| Crystal | Symmetry | Case | Theory | Remark | Volume per atom [Å³/atom] |
|---|---|---|---|---|---|
| Ti₅Ta | P6̄2m, No. 189 | -1.2% uniaxial strain along [0001] | PBEsol+SOC | - | 16.9 |
| Cu₃FePdNi₃ | P4mm, No. 99 | - | hybrid DFT (HSE06) | doubtful: the cell isn't fully relaxed | 12.6 |